{"formula": "Sr4BiO7", "sg": "P21", "xc": "r2SCAN+rVV10", "remark": "the magnetic order is undecided", "maximum local magnetic moment [Bohr magnetons]": 0.79, "magnetization [T]": 0.06, "ferromagnetic stabilization energy relative to the lowest competing magnetic order [meV per magnetic atom]": 0.0}